Simulation summary

* monoclinic PbSn4CdSe6 (P2/m): PET-OMat-S (machine-learned potential) enthalpy of formation -0.46 eV per atom
* orthorhombic CO2 (Pbcn): DFT-LDA (remark: doubtful: it includes the strain energy of another functional's geometry) enthalpy of formation -1.41 eV per atom